Simulation summary

- surface reaction Si$_{2}$H$_{6}$(ads) + F(ads) → SiH$_{3}$SiH$_{2}$(ads) + HF(ads) on Mo(321) bearing 10.8 preadsorbed F per nm², 1.11 nm² surface supercell: rev-vdW-DF2 (remark: not checked against measurements; an adsorbate has partly split; an adsorbed state may be short-lived; it may split as it lands) reaction energy E$_{rxn}$, non-interacting separate adsorbates 0.73 eV
- surface reaction cyclo[C(CHCH$_{2}$)CHCHCHCH]* -> cyclo[C(CHCH)CHCHCHCH]* + H* on mixed Ni–Si-terminated NiSi(010) (cell setting with b < a < c): r²SCAN+rVV10//rev-vdW-DF2 (remark: not checked against measurements) reaction energy E$_{rxn}$, non-interacting separate adsorbates 0.39 eV
- elementary step SiH$_{2}$Cl$_{2}$* → SiH$_{2}$Cl* + Cl* on the Cl-precovered (8.9 per nm²) Si-terminated Mo$_{3}$Si(110) surface, 1.35 nm² surface supercell: optB88-vdW//rev-vdW-DF2 (remark: not checked against measurements; it may split as it lands; the layer rearranges into a higher form than its reference, and a lower one may exist) reaction energy E$_{rxn}$, non-interacting separate adsorbates 2.12 eV
- reaction Ir(acac)(CO)2* → Ir(CH3C(O)CHC(CH2)O)(CO)2* + H* on Ir(100), acac: acetylacetonate: RPBE//rev-vdW-DF2 (remark: this method puts whole depositions too far uphill) reaction energy E$_{rxn}$, non-interacting separate adsorbates -0.62 eV
- the reaction SiH4* + I* → SiH3* + HI* on Si-terminated HfSi(210) (axes b < c < a): rev-vdW-DF2 (remark: not checked against measurements) reaction energy E$_{rxn}$, non-interacting separate adsorbates 1.27 eV
- Si$_{3}$H$_{8}$* → SiH$_{3}$SiH$_{2}$SiH$_{2}$* + H* on the Si-terminated MnP-type RhSi(011) surface (b < a < c setting) with 12.6 Si nm⁻² preadsorbed, 1.58 nm² surface supercell: rev-vdW-DF2 (remark: not checked against measurements; the search may have missed a lower arrangement of the layer) reaction energy E$_{rxn}$, non-interacting separate adsorbates -0.75 eV
- bond scission of adsorbed CHCHCHCHCHCHO that gives CHCHCCHCHCHO* and H* on rhodium (100): r²SCAN+rVV10//rev-vdW-DF2 (remark: not checked against measurements) reaction energy E$_{rxn}$, non-interacting separate adsorbates -0.35 eV
- the reaction HI* + O* → OH* + I* on Si-terminated ZrSi2(021) (axes c < a < b): RPBE//rev-vdW-DF2 (remark: not checked against measurements) reaction energy E$_{rxn}$, non-interacting separate adsorbates -1.37 eV